We ran HSE06 on r2SCAN geometries on a Ga atom (bonded to 4 O; 3.28 Å from the defect) at interstitial H (charge +1; as a hydroxyl; nearest metals In at 2.6 Å, Zn at 2.7 Å, Zn at 2.7 Å, Zn at 2.7 Å and Ga at 3.3 Å) in InGaZnO<sub>4</sub> in a low-density amorphous state at 5.24 g/cm³ (remark: such values missed their lab check; a learned potential made the glass; the sign means little, as η is near 1) and found that its quadrupole coupling C_Q of ⁷¹Ga is 8.3 MHz.